Computed values

Formula	Symmetry	System	Functional	Remark	Result	experiment
CdZn5S3Se3	Cm	+3% biaxial strain in the (100) plane, other dimensions held	PW91	-	harmonic average of the effective mass of holes over crystal directions 0.363 mₑ	-
YSc4In3N8	Pm	+2% biaxial strain in the (001) plane	GGA-PBEsol	-	harmonic average of the effective mass of holes over crystal directions 0.514 mₑ; strain energy per atom 11.85 meV per atom; mean in-plane stress (negative in compression) 7.791 GPa	-
monoclinic Ge₃SiO₈	C2/m	-	GGA-PBEsol	-	harmonic average of the effective mass of holes over crystal directions 1.269 mₑ	-
Ge3Hf3N8	Cc	-	r²SCAN	-	harmonic average of the effective mass of holes over crystal directions 1.700 mₑ	-
trigonal MgHg₂Te₃	P3m1	-	GGA-PBEsol	doubtful: the gap is so narrow that the bands may be inverted	harmonic average of the effective mass of holes over crystal directions 0.090 mₑ	-
triclinic H₂SeO₃	P1	under 2 GPa	r2SCAN+D3(BJ)	-	harmonic average of the effective mass of holes over crystal directions 2.123 mₑ	-
ZnO	-	-	LDA	-	harmonic average of the effective mass of holes over crystal directions 0.438 mₑ	hole mass = 0.59 m_e (overall value)
rhombohedral SrCaPt₃O₈	R3m	-2.4% [112̄0] uniaxial strain	GGA-PBE	-	harmonic average of the effective mass of holes over crystal directions 2.721 mₑ; strain energy per atom 3.958 meV per atom; uniaxial normal stress (compression negative) -3.598 GPa	-
cubic MgCdIn₄O₈	F4̄3m	-3% strain along [110], no Poisson relaxation	GGA-PBEsol	doubtful	harmonic average of the effective mass of holes over crystal directions 3.687 mₑ; strain energy per atom 8.971 meV per atom	-
orthorhombic Th₂CeO₆	Immm	+0.8% [001] uniaxial strain	r2SCAN+D4	doubtful	harmonic average of the effective mass of holes over crystal directions 1.291 mₑ	-
tetragonal LaYGa₂O₆	I4̄2m	-	r2SCAN+rVV10	-	harmonic average of the effective mass of holes over crystal directions 0.863 mₑ	-
rhombohedral Be₂Zn₃S₄Se	R3m	+1.6% [112̄0] uniaxial strain	r²SCAN	-	harmonic average of the effective mass of holes over crystal directions 0.535 mₑ	-